Computed values

Cu₆NiPt (P4/mmm) / GGA-PBE (remark: doubtful) / N(E) within ~0.4 eV of EF: 0.520 states/eV per atom
C₄NNb₄ (Cm) / GGA-PBE / N(E) within ~0.4 eV of EF: 0.316 states/eV per atom / enthalpy of mixing ΔH_mix from the I4/m end members Nb₄N₅ and Nb₄C₅: -11.19 meV/atom